{"compound": "monoclinic RbKMoS₄", "space_group": "No. 11", "method": "r2SCAN+rVV10", "electrons per atom (filled shells, Rb 4p)": 6.0, "band centre from the valence band top (filled shells, Rb 4p) [eV]": -9.95, "electrons per atom (filled shells, K 3p)": 6.0, "band centre from the valence band top (filled shells, K 3p) [eV]": -12.79, "electrons per atom (filled shells, Mo 4d)": 4.9, "electrons per atom (filled shells, S 3p)": 4.6}
{"compound": "cubic PdSnGe", "space_group": "No. 216", "method": "r²SCAN", "electrons per atom (filled shells, Ge 4s)": 1.6, "band centre from the Fermi level (filled shells, Ge 4s) [eV]": -8.31, "electrons per atom (filled shells, Ge 4p)": 2.6, "band centre from the Fermi level (filled shells, Ge 4p) [eV]": -3.57}
{"compound": "monoclinic MgNpBr₆", "space_group": "No. 12", "method": "r2SCAN+rVV10", "electrons per atom (filled shells, Np 6d)": 2.2, "electrons per atom (filled shells, Np 5f)": 3.9, "band centre from the valence band top (filled shells, Np 5f) [eV]": -0.64, "electrons per atom (filled shells, Br 4p)": 5.4, "band centre from the valence band top (filled shells, Br 4p) [eV]": -1.71}
{"compound": "monoclinic BaMgAl", "space_group": "No. 12", "method": "r²SCAN", "electrons per atom (filled shells, Ba 5p)": 6.0, "band centre from the Fermi level (filled shells, Ba 5p) [eV]": -14.05, "electrons per atom (filled shells, Al 3p)": 3.1, "band centre from the Fermi level (filled shells, Al 3p) [eV]": -1.77}
{"compound": "cubic Rb₂LiLuCl₆", "space_group": "No. 225", "method": "r2SCAN+rVV10", "electrons per atom (filled shells, Rb 4p)": 6.0, "band centre from the valence band top (filled shells, Rb 4p) [eV]": -8.58, "electrons per atom (filled shells, Lu 5d)": 1.8, "electrons per atom (filled shells, Lu 4f)": 14, "band centre from the valence band top (filled shells, Lu 4f) [eV]": -2.51, "electrons per atom (filled shells, Cl 3p)": 5.6}
{"compound": "monoclinic Sr₂BiPdO₆", "space_group": "No. 14", "method": "r²SCAN", "electrons per atom (filled shells, O 2p)": 5.1, "band centre from the Fermi level (filled shells, O 2p) [eV]": -3.03}
{"compound": "monoclinic Mg₂Au₃Al₂", "space_group": "No. 12", "method": "r²SCAN", "electrons per atom (filled shells, Au 5d)": 9.7, "band centre from the Fermi level (filled shells, Au 5d) [eV]": -5.69, "electrons per atom (filled shells, Al 3p)": 2.6, "band centre from the Fermi level (filled shells, Al 3p) [eV]": -3.86}
{"compound": "CsScVI6", "space_group": "P312", "method": "r2SCAN+U+rVV10", "electrons per atom (filled shells, Cs 5p)": 6.0, "band centre from the valence band top (filled shells, Cs 5p) [eV]": -8.21, "electrons per atom (filled shells, Sc 3d)": 1.6, "electrons per atom (filled shells, V 3d)": 3.7, "band centre from the valence band top (filled shells, V 3d) [eV]": -0.71, "electrons per atom (filled shells, I 5p)": 5.4}